Relaxed structures from a DFT study of Mn in place of Al at the 180° domain wall on (11-20) in wurtzite AlN

They can include metastable forms and reference structures, such as a clean host or a free molecule. Learned potentials proposed many of the starting structures, and made any amorphous part.

The defect with the wall at one place (Al119MnN120, charge -1, net moment 5 μB), relaxed in r2SCAN+rVV10:
240
Lattice="9.9454 0 0 0 10.7515 0 -0.0003 2.6871 23.3518" pbc="T T T"
N 2.793 2.967 0.814
Al 4.708 2.979 0.821
N 7.765 2.967 0.814
Al 9.68 2.98 0.82
N 0.307 4.743 0.814
Al 2.222 4.73 0.821
N 5.279 4.743 0.815
Al 7.194 4.73 0.821
N 2.793 8.342 0.815
N 7.765 8.343 0.816
Al 4.708 8.355 0.822
Al 9.68 8.355 0.822
N 0.307 10.118 0.811
Al 2.222 10.106 0.82
N 5.279 10.118 0.814
Al 7.194 10.106 0.821
N 2.804 0.275 2.343
Al 4.694 0.273 2.343
N 7.775 0.275 2.343
Al 9.666 0.274 2.337
N 0.317 2.059 2.342
Al 2.208 2.06 2.342
N 5.29 2.059 2.345
Al 7.18 2.06 2.342
Al 4.694 5.649 2.344
Al 9.667 5.649 2.342
N 2.804 5.65 2.345
N 7.776 5.651 2.345
N 0.317 7.434 2.344
Al 2.208 7.436 2.343
N 5.29 7.434 2.346
Al 7.18 7.436 2.344
N 2.799 2.958 3.892
Al 4.696 2.959 3.9
N 7.771 2.959 3.89
Al 9.669 2.96 3.897
Al 2.21 4.749 3.9
N 0.312 4.751 3.89
N 5.285 4.751 3.893
Al 7.182 4.75 3.9
N 2.799 8.333 3.892
Al 4.697 8.334 3.901
N 7.772 8.334 3.893
Al 9.67 8.335 3.898
N 0.313 10.126 3.88
Al 2.21 10.126 3.897
N 5.285 10.126 3.892
Al 7.182 10.125 3.899
N 0.313 2.062 5.436
Al 2.211 2.061 5.45
N 5.285 2.062 5.444
Al 7.183 2.063 5.447
N 2.799 5.646 5.444
N 7.771 5.647 5.444
Al 9.67 5.645 5.447
N 0.313 7.436 5.439
N 5.287 7.437 5.446
N 2.802 11.022 5.438
N 7.77 11.024 5.44
Al 9.668 11.023 5.434
Al 4.697 5.645 5.452
Al 2.21 7.439 5.45
Al 7.185 7.44 5.452
Al 4.698 11.021 5.451
N 2.797 2.956 6.995
Al 4.694 2.956 7.002
N 7.771 2.957 6.99
Al 9.67 2.953 6.997
N 0.312 4.743 6.986
Al 2.209 4.746 7
N 5.285 4.749 6.996
Al 7.182 4.748 7
N 2.8 8.333 6.994
Al 4.698 8.336 7.003
N 7.775 8.334 6.996
Al 9.675 8.338 6.998
N 0.314 10.128 6.959
Al 2.209 10.127 6.998
N 5.29 10.126 6.994
Al 7.188 10.126 7.004
N 0.315 2.063 8.542
N 5.289 2.059 8.544
N 2.806 5.646 8.541
Al 9.665 5.643 8.544
N 7.773 5.65 8.543
N 0.318 7.41 8.524
N 5.295 7.434 8.545
N 2.816 11.027 8.532
N 7.78 11.026 8.545
Al 9.677 11.016 8.536
Al 2.207 2.054 8.562
Al 7.179 2.057 8.552
Al 4.694 5.651 8.557
Al 2.206 7.432 8.554
Al 7.185 7.439 8.559
Al 4.699 11.022 8.559
N 0.352 10.042 9.945
N 2.801 2.97 10.076
Al 4.717 2.982 10.081
N 7.743 2.97 10.063
Al 9.667 2.997 10.075
Al 2.22 4.728 10.075
Al 7.192 4.731 10.076
N 0.308 4.76 10.067
N 5.278 4.752 10.081
N 2.808 8.324 10.072
N 7.769 8.338 10.084
Al 9.692 8.336 10.062
Al 4.714 8.355 10.081
Al 2.221 10.097 10.072
N 5.298 10.113 10.075
Al 7.212 10.114 10.097
Al 2.899 2.03 11.712
N 4.827 2.077 11.715
Al 7.872 2.058 11.725
N 9.744 2.208 11.723
N 2.325 5.648 11.714
N 7.301 5.649 11.716
Al 0.407 5.659 11.723
Al 5.384 5.668 11.723
Al 2.892 7.417 11.716
N 4.81 7.429 11.718
Al 7.875 7.418 11.724
N 9.787 7.424 11.716
Mn 0.349 11.03 11.735
N 2.494 10.998 11.671
Al 5.343 11.041 11.72
N 7.281 11.038 11.735
Al 0.424 2.971 13.249
Al 5.396 2.964 13.246
Al 2.909 4.743 13.241
Al 7.89 4.746 13.248
Al 5.395 8.331 13.248
Al 2.914 10.117 13.231
N 2.321 2.958 13.25
N 7.278 2.97 13.266
N 4.799 4.752 13.253
N 9.779 4.766 13.272
Al 0.417 8.326 13.261
N 2.315 8.325 13.252
N 7.275 8.32 13.253
N 4.812 10.111 13.272
Al 7.872 10.117 13.265
N 9.714 10.034 13.406
Al 2.902 2.055 14.795
N 4.799 2.064 14.805
Al 7.88 2.061 14.801
N 9.777 2.063 14.813
Al 0.426 5.642 14.815
N 2.324 5.639 14.806
Al 5.394 5.646 14.802
N 7.289 5.644 14.807
Al 2.905 7.434 14.8
N 4.802 7.434 14.809
Al 7.886 7.436 14.8
N 9.78 7.414 14.826
Al 0.416 11.011 14.816
N 2.32 11.016 14.802
Al 5.39 11.022 14.807
N 7.276 11.03 14.823
Al 5.394 2.955 16.349
Al 5.394 8.335 16.349
Al 2.903 10.125 16.348
Al 0.42 2.952 16.354
N 2.318 2.955 16.357
N 7.29 2.959 16.362
Al 2.909 4.745 16.35
N 4.806 4.747 16.358
Al 7.881 4.748 16.35
N 9.778 4.742 16.367
Al 0.417 8.336 16.352
N 2.317 8.332 16.357
N 7.292 8.335 16.357
N 4.8 10.123 16.364
Al 7.885 10.129 16.353
N 9.78 10.127 16.394
Al 2.908 2.061 17.902
N 4.805 2.061 17.909
Al 7.88 2.061 17.904
N 9.778 2.061 17.916
Al 0.421 5.645 17.905
N 2.32 5.645 17.908
Al 5.394 5.645 17.902
N 7.292 5.647 17.909
Al 2.907 7.438 17.901
N 4.805 7.436 17.909
Al 7.881 7.439 17.902
N 9.778 7.435 17.914
Al 0.423 11.022 17.919
N 2.321 11.022 17.913
Al 5.393 11.02 17.905
N 7.29 11.022 17.915
Al 0.422 2.959 19.455
N 2.32 2.958 19.46
Al 5.395 2.958 19.452
N 7.292 2.958 19.461
Al 2.909 4.749 19.452
Al 7.881 4.75 19.452
N 4.806 4.75 19.459
N 9.779 4.75 19.463
Al 0.421 8.334 19.455
N 2.32 8.333 19.46
Al 5.395 8.334 19.452
N 7.292 8.333 19.46
Al 2.909 10.124 19.454
N 4.806 10.125 19.463
Al 7.881 10.125 19.456
N 9.778 10.125 19.473
Al 0.424 5.649 21.011
N 2.315 5.65 21.007
Al 5.397 5.648 21.009
N 7.287 5.65 21.007
Al 2.911 7.435 21.009
N 4.801 7.434 21.008
Al 7.884 7.435 21.009
N 9.774 7.433 21.01
Al 0.425 11.024 21.016
N 2.316 11.026 21.009
Al 5.397 11.024 21.011
N 7.287 11.026 21.011
Al 2.911 12.811 21.009
N 4.801 12.809 21.007
Al 7.883 12.811 21.01
N 9.774 12.81 21.009
Al 0.411 2.979 22.53
N 2.326 2.966 22.537
Al 5.383 2.978 22.531
N 7.298 2.966 22.538
Al 2.897 4.73 22.531
N 4.812 4.742 22.538
Al 7.869 4.729 22.531
N 9.784 4.742 22.538
N 2.326 8.341 22.538
N 7.298 8.341 22.538
Al 0.411 8.354 22.532
Al 5.383 8.354 22.531
Al 2.897 10.105 22.532
N 4.812 10.117 22.539
Al 7.869 10.105 22.533
N 9.784 10.117 22.542

The defect with the wall at one place (Al119MnN120, charge -1, net moment 5 μB), relaxed in r2SCAN+rVV10:
240
Lattice="9.9454 0 0 0 10.7515 0 -0.0003 2.6871 23.3518" pbc="T T T"
N 2.802 2.967 0.816
Al 4.717 2.979 0.823
N 7.774 2.967 0.816
Al 9.689 2.98 0.822
N 0.316 4.743 0.817
Al 2.231 4.73 0.824
N 5.288 4.743 0.817
Al 7.203 4.73 0.824
N 2.802 8.342 0.818
N 7.774 8.343 0.818
Al 4.717 8.355 0.824
Al 9.689 8.356 0.825
N 0.316 10.118 0.813
Al 2.231 10.106 0.822
N 5.288 10.118 0.816
Al 7.202 10.106 0.823
N 2.813 0.275 2.345
Al 4.703 0.273 2.344
N 7.784 0.275 2.345
Al 9.675 0.274 2.339
N 0.326 2.059 2.344
Al 2.216 2.061 2.344
N 5.299 2.059 2.347
Al 7.189 2.06 2.345
Al 4.703 5.649 2.346
Al 9.675 5.65 2.344
N 2.812 5.651 2.347
N 7.785 5.65 2.348
N 0.326 7.434 2.346
Al 2.216 7.436 2.346
N 5.298 7.434 2.348
Al 7.189 7.436 2.346
N 2.808 2.959 3.893
Al 4.705 2.959 3.902
N 7.78 2.958 3.894
Al 9.678 2.96 3.899
Al 7.191 4.75 3.902
N 0.321 4.751 3.892
Al 2.219 4.75 3.902
N 5.294 4.751 3.895
N 2.808 8.334 3.895
Al 4.705 8.335 3.903
N 7.78 8.333 3.896
Al 9.678 8.335 3.901
N 0.321 10.126 3.882
Al 2.219 10.126 3.899
N 5.294 10.126 3.892
Al 7.191 10.125 3.901
N 0.322 2.062 5.438
N 5.295 2.062 5.446
N 2.808 5.647 5.446
N 7.78 5.645 5.447
Al 9.679 5.645 5.449
N 0.322 7.436 5.441
N 5.294 7.437 5.447
N 2.811 11.023 5.44
N 7.779 11.023 5.442
Al 9.677 11.023 5.436
Al 2.22 2.062 5.45
Al 7.192 2.062 5.452
Al 4.705 5.646 5.453
Al 2.218 7.439 5.453
Al 7.193 7.438 5.454
Al 4.707 11.021 5.45
N 2.809 2.959 6.993
Al 4.706 2.955 7.006
N 7.781 2.955 6.997
Al 9.68 2.952 7
N 0.322 4.742 6.987
Al 2.219 4.749 7.004
N 5.294 4.747 6.997
Al 7.191 4.746 7.005
N 2.808 8.336 6.998
Al 4.706 8.335 7.006
N 7.783 8.332 6.998
Al 9.683 8.337 7.003
N 0.32 10.128 6.961
Al 2.215 10.13 7.002
N 5.3 10.124 6.99
Al 7.197 10.125 7.007
N 0.322 2.063 8.542
N 5.301 2.064 8.55
N 2.811 5.644 8.548
N 7.776 5.639 8.548
Al 9.674 5.642 8.541
N 0.32 7.414 8.529
N 5.298 7.434 8.546
N 2.824 11.03 8.532
Al 4.711 11.022 8.548
Al 9.684 11.011 8.539
Al 2.22 2.061 8.554
Al 7.197 2.056 8.56
Al 4.706 5.646 8.554
Al 2.214 7.436 8.555
Al 7.195 7.434 8.556
N 7.78 11.017 8.553
N 0.385 10.034 9.948
N 2.822 2.97 10.088
Al 4.704 2.964 10.109
N 7.779 2.958 10.104
Al 9.675 2.97 10.107
Al 2.209 4.746 10.107
Al 7.191 4.743 10.114
N 0.321 4.765 10.083
N 5.3 4.752 10.102
N 2.825 8.32 10.102
Al 4.705 8.331 10.107
N 7.784 8.325 10.103
Al 9.682 8.325 10.094
Al 2.228 10.117 10.09
N 5.287 10.111 10.082
Al 7.186 10.117 10.124
Al 7.2 2.03 11.643
Al 2.227 2.057 11.63
N 5.272 2.077 11.64
N 0.355 2.206 11.632
N 2.799 5.649 11.639
N 7.775 5.647 11.641
Al 4.715 5.667 11.631
Al 9.693 5.659 11.632
N 0.313 7.424 11.639
Al 2.225 7.417 11.632
N 5.289 7.428 11.637
Al 7.207 7.416 11.64
N 2.82 11.038 11.62
Al 4.758 11.04 11.635
Mn 9.748 11.028 11.62
N 7.604 10.998 11.685
Al 0.432 2.996 13.28
N 2.357 2.969 13.291
Al 5.383 2.982 13.275
N 7.298 2.97 13.279
Al 2.908 4.731 13.279
Al 7.88 4.728 13.28
N 4.822 4.752 13.274
N 9.792 4.759 13.288
Al 0.408 8.336 13.293
N 2.331 8.337 13.271
N 7.292 8.324 13.284
Al 5.386 8.354 13.275
Al 2.887 10.114 13.258
N 4.801 10.113 13.28
Al 7.878 10.097 13.283
N 9.746 10.041 13.41
Al 2.921 2.056 14.803
N 4.811 2.059 14.811
Al 7.892 2.053 14.793
N 9.784 2.062 14.813
Al 0.435 5.643 14.811
N 2.326 5.65 14.812
N 7.294 5.646 14.814
Al 5.406 5.651 14.799
Al 2.915 7.439 14.796
N 4.805 7.434 14.811
Al 7.894 7.432 14.801
N 9.782 7.41 14.831
Al 0.422 11.015 14.819
N 2.32 11.026 14.81
Al 5.401 11.022 14.796
N 7.284 11.026 14.824
Al 0.43 2.953 16.358
N 2.328 2.957 16.365
Al 5.406 2.956 16.353
N 7.302 2.956 16.36
Al 2.918 4.747 16.355
N 4.815 4.749 16.359
Al 7.89 4.746 16.355
N 9.788 4.743 16.369
Al 0.425 8.338 16.357
N 2.325 8.334 16.359
Al 5.402 8.336 16.352
N 7.3 8.333 16.362
Al 2.913 10.126 16.352
N 4.809 10.125 16.361
Al 7.891 10.127 16.356
N 9.786 10.128 16.397
Al 2.917 2.062 17.907
N 4.815 2.062 17.911
Al 7.889 2.06 17.905
N 9.787 2.061 17.918
Al 0.43 5.645 17.907
N 2.329 5.646 17.911
Al 5.403 5.645 17.903
N 7.301 5.646 17.911
Al 2.915 7.439 17.903
N 4.813 7.437 17.91
Al 7.89 7.438 17.905
N 9.787 7.435 17.917
Al 0.431 11.022 17.922
N 2.33 11.023 17.915
Al 5.402 11.02 17.904
N 7.298 11.022 17.917
Al 0.431 2.96 19.458
N 2.329 2.958 19.464
Al 5.404 2.958 19.454
N 7.301 2.958 19.463
Al 2.917 4.75 19.455
Al 7.89 4.749 19.455
N 4.815 4.75 19.461
N 9.788 4.751 19.465
Al 0.43 8.335 19.458
N 2.328 8.333 19.462
Al 5.403 8.334 19.454
N 7.301 8.333 19.463
Al 2.918 10.125 19.456
N 4.815 10.125 19.463
Al 7.89 10.125 19.457
N 9.787 10.125 19.475
Al 0.433 5.649 21.013
Al 5.406 5.649 21.011
N 7.296 5.65 21.01
N 2.324 5.65 21.009
Al 2.92 7.436 21.011
N 4.81 7.434 21.009
Al 7.892 7.435 21.012
N 9.783 7.434 21.012
Al 0.434 11.025 21.018
N 2.325 11.026 21.012
Al 5.406 11.024 21.012
N 7.296 11.026 21.012
Al 2.92 12.811 21.012
N 4.81 12.81 21.009
Al 7.892 12.811 21.012
N 9.783 12.81 21.012
Al 0.42 2.98 22.533
N 2.335 2.967 22.54
Al 5.392 2.979 22.533
N 7.307 2.966 22.54
Al 2.906 4.73 22.533
N 4.821 4.742 22.54
Al 7.878 4.729 22.533
N 9.793 4.742 22.54
N 2.334 8.342 22.54
N 7.307 8.342 22.541
Al 0.419 8.355 22.534
Al 5.392 8.354 22.533
Al 2.906 10.105 22.535
N 4.821 10.118 22.541
Al 7.878 10.105 22.535
N 9.793 10.117 22.544

The defect with the wall at one place (Al119MnN120, charge -1, net moment 5 μB), relaxed in r2SCAN+rVV10:
240
Lattice="9.9454 0 0 0 10.7515 0 -0.0003 2.6871 23.3518" pbc="T T T"
N 2.802 2.967 0.817
Al 4.717 2.979 0.824
N 7.774 2.967 0.817
Al 9.689 2.98 0.823
N 0.315 4.743 0.817
Al 2.23 4.73 0.824
N 5.288 4.743 0.818
Al 7.203 4.73 0.824
N 2.802 8.343 0.819
N 7.774 8.342 0.818
Al 4.717 8.355 0.825
Al 9.689 8.355 0.825
N 0.315 10.118 0.814
Al 2.23 10.106 0.823
N 5.288 10.119 0.816
Al 7.202 10.106 0.823
N 2.812 0.275 2.346
Al 4.702 0.273 2.345
N 7.784 0.275 2.345
Al 9.675 0.274 2.341
N 0.325 2.059 2.345
Al 2.216 2.06 2.345
N 5.298 2.059 2.348
Al 7.189 2.06 2.345
Al 4.702 5.649 2.346
Al 9.675 5.649 2.345
N 2.812 5.65 2.348
N 7.784 5.65 2.348
N 0.326 7.434 2.347
Al 2.216 7.436 2.347
N 5.298 7.434 2.349
Al 7.189 7.436 2.346
N 2.808 2.958 3.895
Al 4.705 2.958 3.904
N 7.78 2.958 3.895
Al 9.678 2.96 3.901
Al 2.219 4.75 3.903
Al 7.191 4.75 3.903
N 0.321 4.751 3.893
N 5.294 4.75 3.896
N 2.808 8.333 3.896
Al 4.705 8.334 3.904
N 7.78 8.333 3.895
Al 9.678 8.335 3.902
N 0.321 10.126 3.885
Al 2.218 10.126 3.901
N 5.294 10.126 3.893
Al 7.191 10.125 3.9
N 0.322 2.062 5.441
N 5.294 2.061 5.447
N 2.808 5.646 5.447
N 7.78 5.645 5.447
N 0.321 7.436 5.442
N 5.294 7.436 5.447
N 2.81 11.022 5.443
N 7.779 11.023 5.441
Al 9.677 11.022 5.439
Al 2.22 2.061 5.452
Al 7.192 2.061 5.453
Al 4.705 5.645 5.454
Al 9.679 5.645 5.451
Al 2.218 7.439 5.455
Al 7.193 7.438 5.454
Al 4.706 11.02 5.452
N 2.809 2.957 6.996
Al 4.706 2.955 7.007
N 7.782 2.955 6.997
Al 9.68 2.952 7.004
N 0.322 4.743 6.99
Al 2.219 4.747 7.005
N 5.294 4.747 6.997
Al 7.191 4.746 7.004
N 2.807 8.335 7
Al 4.705 8.334 7.006
N 7.782 8.333 6.996
Al 9.682 8.337 7.004
N 0.32 10.128 6.966
Al 2.214 10.129 7.006
N 5.298 10.123 6.992
Al 7.196 10.125 7.003
N 0.322 2.062 8.546
N 2.811 5.643 8.548
N 7.778 5.642 8.547
Al 9.676 5.641 8.546
N 0.319 7.415 8.532
N 5.298 7.433 8.546
N 2.821 11.028 8.539
N 7.78 11.018 8.546
Al 9.685 11.009 8.548
Al 2.22 2.06 8.559
N 5.303 2.062 8.55
Al 7.2 2.057 8.562
Al 4.706 5.644 8.556
Al 2.214 7.436 8.559
Al 7.195 7.436 8.556
Al 4.708 11.021 8.551
N 0.38 10.045 9.97
N 2.821 2.962 10.093
Al 4.706 2.962 10.104
N 7.779 2.96 10.106
Al 9.684 2.965 10.112
Al 2.214 4.745 10.104
Al 7.195 4.748 10.107
N 0.319 4.768 10.09
N 5.297 4.755 10.104
N 2.819 8.314 10.106
Al 4.705 8.326 10.104
N 7.778 8.325 10.101
Al 9.684 8.329 10.093
Al 2.226 10.117 10.098
N 5.274 10.113 10.088
Al 7.178 10.121 10.106
Al 2.223 2.067 11.665
N 5.279 2.078 11.658
Al 7.175 2.055 11.664
N 0.381 2.207 11.658
N 2.809 5.643 11.659
Al 4.701 5.647 11.662
N 7.786 5.646 11.658
Al 9.679 5.644 11.661
N 0.323 7.428 11.657
Al 2.212 7.433 11.663
N 5.303 7.43 11.657
Al 7.194 7.435 11.662
N 2.822 11.022 11.66
Al 4.724 11.022 11.665
N 7.615 11.019 11.657
Mn 9.67 11.021 11.658
N 2.815 2.976 13.205
Al 4.718 2.986 13.188
N 7.769 2.965 13.197
Al 9.693 2.986 13.185
Al 2.219 4.728 13.187
N 5.291 4.75 13.193
Al 7.207 4.729 13.186
N 0.305 4.762 13.211
N 2.814 8.326 13.189
Al 4.716 8.347 13.185
N 7.762 8.33 13.2
Al 9.686 8.344 13.196
Al 2.227 10.098 13.196
N 5.262 10.109 13.215
Al 7.186 10.1 13.187
N 0.358 10.037 13.32
Al 2.913 2.05 14.83
Al 7.88 2.032 14.821
N 4.829 2.06 14.829
N 9.793 2.052 14.833
N 7.301 5.647 14.832
Al 0.415 5.667 14.839
N 2.333 5.654 14.832
Al 5.389 5.664 14.828
Al 2.903 7.418 14.824
N 4.82 7.426 14.833
Al 7.871 7.412 14.831
N 9.775 7.413 14.845
Al 0.435 11.034 14.849
N 2.359 11.044 14.843
Al 5.38 11.04 14.832
N 7.296 11.024 14.834
Al 5.411 2.96 16.35
Al 7.893 4.743 16.349
Al 0.428 8.341 16.344
Al 0.433 2.957 16.35
N 2.325 2.965 16.366
N 7.3 2.958 16.361
Al 2.919 4.749 16.35
N 4.81 4.745 16.362
N 9.782 4.741 16.369
N 2.321 8.339 16.358
Al 5.405 8.337 16.35
N 7.294 8.337 16.364
Al 2.922 10.127 16.354
N 4.811 10.12 16.372
Al 7.893 10.124 16.351
N 9.781 10.125 16.388
Al 2.917 2.063 17.907
N 4.815 2.063 17.911
Al 7.891 2.06 17.906
N 9.789 2.063 17.916
Al 0.43 5.647 17.908
N 2.328 5.647 17.911
Al 5.403 5.647 17.906
N 7.301 5.645 17.91
Al 2.914 7.44 17.904
N 4.812 7.438 17.911
Al 7.891 7.437 17.906
N 9.788 7.439 17.912
Al 0.431 11.023 17.919
N 2.329 11.023 17.918
Al 5.404 11.022 17.91
N 7.3 11.022 17.915
Al 0.431 2.96 19.456
N 2.329 2.959 19.464
Al 5.404 2.958 19.454
N 7.301 2.958 19.462
Al 7.89 4.75 19.454
Al 2.917 4.751 19.454
N 4.815 4.751 19.462
N 9.787 4.751 19.464
Al 0.43 8.335 19.455
N 2.328 8.334 19.462
Al 5.403 8.334 19.455
N 7.301 8.333 19.462
Al 2.918 10.126 19.458
N 4.815 10.126 19.466
Al 7.89 10.125 19.457
N 9.787 10.126 19.472
Al 0.433 5.649 21.013
Al 5.406 5.649 21.012
N 7.296 5.65 21.01
N 2.324 5.651 21.01
Al 2.919 7.436 21.012
N 4.81 7.434 21.01
Al 7.892 7.435 21.012
N 9.783 7.434 21.011
Al 0.434 11.025 21.017
N 2.324 11.026 21.013
Al 5.406 11.024 21.014
N 7.296 11.026 21.012
Al 2.92 12.812 21.013
N 4.81 12.81 21.01
Al 7.893 12.811 21.012
N 9.783 12.81 21.011
Al 0.42 2.98 22.533
N 2.335 2.967 22.54
Al 5.391 2.979 22.534
N 7.306 2.966 22.54
Al 2.906 4.73 22.534
N 4.821 4.743 22.54
Al 7.878 4.73 22.533
N 9.793 4.743 22.54
N 2.334 8.342 22.541
N 7.306 8.341 22.541
Al 0.419 8.355 22.534
Al 5.392 8.354 22.534
Al 2.906 10.105 22.536
N 4.821 10.118 22.542
Al 7.878 10.105 22.535
N 9.793 10.118 22.543

The defect with the wall at one place (Al119MnN120, charge -1, net moment 5 μB), relaxed in r2SCAN+rVV10:
240
Lattice="9.9454 0 0 0 10.7515 0 -0.0003 2.6871 23.3518" pbc="T T T"
N 2.801 2.967 0.816
Al 4.715 2.979 0.824
N 7.773 2.967 0.817
Al 9.688 2.98 0.823
N 0.314 4.743 0.817
Al 2.229 4.731 0.824
N 5.287 4.743 0.817
Al 7.202 4.73 0.824
N 2.801 8.343 0.818
N 7.773 8.343 0.818
Al 4.715 8.355 0.825
Al 9.688 8.355 0.825
N 0.314 10.119 0.814
Al 2.229 10.106 0.823
N 5.286 10.118 0.816
Al 7.201 10.106 0.823
N 2.812 0.275 2.346
Al 4.702 0.273 2.345
N 7.784 0.275 2.345
Al 9.674 0.274 2.341
N 0.325 2.06 2.345
Al 2.216 2.061 2.345
N 5.298 2.059 2.348
Al 7.188 2.061 2.346
Al 4.702 5.649 2.346
Al 9.675 5.65 2.345
N 2.812 5.651 2.348
N 7.784 5.651 2.348
N 0.325 7.434 2.347
Al 2.216 7.436 2.347
N 5.298 7.434 2.348
Al 7.188 7.436 2.346
N 2.808 2.959 3.895
Al 4.705 2.959 3.904
N 7.78 2.958 3.895
Al 9.678 2.96 3.901
N 0.321 4.751 3.893
Al 2.219 4.75 3.903
N 5.294 4.751 3.896
Al 7.192 4.75 3.903
N 2.808 8.334 3.896
Al 4.705 8.335 3.904
N 7.78 8.334 3.896
Al 9.678 8.335 3.902
N 0.322 10.126 3.885
Al 2.219 10.126 3.902
N 5.294 10.126 3.893
Al 7.191 10.125 3.901
N 0.323 2.062 5.441
N 5.295 2.062 5.447
N 2.809 5.647 5.447
N 7.781 5.646 5.447
N 0.323 7.436 5.443
N 5.295 7.437 5.448
N 2.811 11.022 5.443
N 7.78 11.023 5.442
Al 9.678 11.023 5.44
Al 2.221 2.062 5.452
Al 7.193 2.062 5.453
Al 4.706 5.646 5.454
Al 9.68 5.645 5.452
Al 2.22 7.439 5.455
Al 7.194 7.439 5.454
Al 4.707 11.021 5.452
N 2.811 2.958 6.996
Al 4.708 2.955 7.008
N 7.783 2.956 6.998
Al 9.682 2.953 7.004
N 0.324 4.744 6.991
Al 2.221 4.748 7.006
N 5.296 4.748 6.998
Al 7.194 4.747 7.005
N 2.809 8.335 7
Al 4.707 8.335 7.007
N 7.784 8.334 6.997
Al 9.684 8.337 7.005
N 0.322 10.129 6.968
Al 2.216 10.129 7.006
N 5.3 10.124 6.992
Al 7.198 10.126 7.004
N 0.325 2.063 8.546
N 2.813 5.644 8.549
N 7.781 5.643 8.547
Al 9.679 5.643 8.546
N 0.322 7.418 8.534
N 5.301 7.434 8.547
N 2.824 11.028 8.539
N 7.783 11.019 8.547
Al 9.688 11.011 8.549
Al 2.222 2.06 8.558
N 5.305 2.062 8.55
Al 7.202 2.058 8.562
Al 4.709 5.645 8.556
Al 2.217 7.436 8.56
Al 7.198 7.437 8.556
Al 4.71 11.021 8.551
N 0.382 10.049 9.974
N 2.823 2.963 10.092
Al 4.71 2.962 10.106
N 7.783 2.961 10.105
Al 9.688 2.965 10.114
Al 2.218 4.746 10.107
Al 7.2 4.75 10.11
N 0.323 4.769 10.09
N 5.302 4.755 10.104
N 2.823 8.316 10.107
Al 4.71 8.326 10.108
N 7.782 8.328 10.102
Al 9.689 8.33 10.098
Al 2.23 10.119 10.101
N 5.279 10.113 10.087
Al 7.182 10.124 10.109
Al 2.229 2.069 11.659
N 5.277 2.084 11.661
Al 7.18 2.06 11.659
N 0.381 2.21 11.661
N 2.81 5.638 11.661
Al 4.708 5.645 11.659
N 7.786 5.643 11.662
Al 9.687 5.643 11.659
N 0.324 7.434 11.662
Al 2.22 7.435 11.659
N 5.304 7.434 11.661
Al 7.203 7.44 11.659
N 2.825 11.018 11.661
Al 4.735 11.02 11.659
N 7.614 11.019 11.662
Mn 9.677 11.017 11.663
N 2.824 2.967 13.227
Al 4.704 2.964 13.219
N 7.785 2.964 13.214
Al 9.683 2.967 13.21
Al 2.213 4.744 13.218
Al 7.194 4.746 13.215
N 0.325 4.763 13.229
N 5.303 4.751 13.214
N 2.825 8.319 13.213
Al 4.704 8.328 13.218
N 7.785 8.331 13.218
Al 9.684 8.331 13.23
Al 2.227 10.117 13.226
N 5.282 10.108 13.232
Al 7.177 10.12 13.217
N 0.386 10.043 13.353
Al 2.226 2.041 14.736
Al 7.211 2.037 14.733
N 5.298 2.054 14.746
N 2.805 5.653 14.749
Al 4.717 5.665 14.737
Al 9.684 5.66 14.748
Al 2.221 7.416 14.735
Al 7.205 7.415 14.739
Al 4.72 11.043 14.742
Al 9.693 11.03 14.748
N 0.31 2.054 14.754
N 7.768 5.648 14.754
N 0.309 7.408 14.767
N 5.291 7.425 14.752
N 2.82 11.041 14.757
N 7.769 11.023 14.755
Al 0.414 2.974 16.38
N 2.329 2.967 16.383
Al 5.392 2.974 16.375
N 7.305 2.962 16.382
Al 2.903 4.728 16.376
N 4.819 4.738 16.38
Al 7.872 4.725 16.382
N 9.784 4.735 16.389
N 2.329 8.346 16.378
N 7.303 8.34 16.383
Al 0.412 8.359 16.377
Al 5.389 8.353 16.378
Al 2.903 10.11 16.377
N 4.82 10.115 16.387
Al 7.873 10.106 16.384
N 9.778 10.119 16.409
Al 2.915 2.06 17.9
Al 0.429 5.648 17.901
Al 5.401 5.647 17.9
N 7.292 5.649 17.913
N 2.321 5.65 17.91
Al 2.914 7.438 17.897
N 4.805 7.433 17.911
Al 7.89 7.435 17.902
N 9.78 7.433 17.914
Al 0.428 11.024 17.911
N 2.321 11.026 17.915
Al 5.401 11.023 17.904
N 7.29 11.026 17.919
N 4.806 12.81 17.911
Al 7.889 12.809 17.903
N 9.779 12.809 17.918
Al 0.428 2.96 19.457
N 2.326 2.958 19.462
Al 5.4 2.959 19.455
N 7.298 2.957 19.462
Al 2.914 4.75 19.454
Al 7.887 4.749 19.456
N 4.811 4.751 19.46
N 9.785 4.752 19.463
Al 0.427 8.335 19.456
N 2.325 8.333 19.46
Al 5.4 8.334 19.455
N 7.298 8.332 19.462
Al 2.914 10.125 19.457
N 4.811 10.126 19.464
Al 7.887 10.124 19.459
N 9.784 10.126 19.471
Al 0.43 5.649 21.011
Al 5.403 5.648 21.01
N 7.294 5.65 21.01
N 2.321 5.65 21.009
Al 2.916 7.436 21.01
N 4.807 7.434 21.009
Al 7.889 7.436 21.011
N 9.78 7.434 21.011
Al 0.431 11.024 21.015
N 2.321 11.026 21.011
Al 5.403 11.024 21.012
N 7.293 11.026 21.012
Al 2.917 12.812 21.011
N 4.808 12.81 21.009
Al 7.889 12.811 21.012
N 9.78 12.81 21.011
Al 0.417 2.979 22.533
N 2.333 2.967 22.54
Al 5.389 2.979 22.533
N 7.304 2.966 22.54
Al 2.904 4.73 22.533
N 4.819 4.742 22.54
Al 7.876 4.73 22.533
N 9.791 4.743 22.54
N 2.332 8.342 22.54
N 7.305 8.342 22.54
Al 0.417 8.354 22.534
Al 5.39 8.354 22.534
Al 2.904 10.105 22.535
N 4.818 10.117 22.541
Al 7.876 10.105 22.535
N 9.791 10.117 22.543
